First-principles data

Crystal, Space group, Method, Volume [Å³/atom]
AlPd2Y, P63/mmc, r2SCAN meta-GGA, 18.7
LuLaCl6, P312, r2SCAN0, 35.0